Simulation summary

Formula & Space group & Functional & Remark & Mixing enthalpy with respect to I4/mcm SrTiO$_{3}$ and I4/mcm BaTiO$_{3}$ [meV/atom] \\
\hline
Ti$_{2}$SrBaO$_{6}$ & Fm$\bar{3}$m & DFT (PBE) & doubtful: it includes the strain energy of another functional's geometry & 6.229 \\